## LAU-framework SiO₂ at a temperature of 205 K and a pressure of 2 bar, Kr/Ar mixture with 10% Kr, desorption pressure 0.02 bar
VASP (rev-vdW-DF2) results
cyclic working capacity: 0.000 mmol/g